First-principles data

Co4Ni8Ga [C2/m] by r²SCAN => net magnetization 0.93 μB per atom
Sc$_4$Ir$_7$As$_6$ [No. 229] by r²SCAN => net magnetization 0.00 μB per atom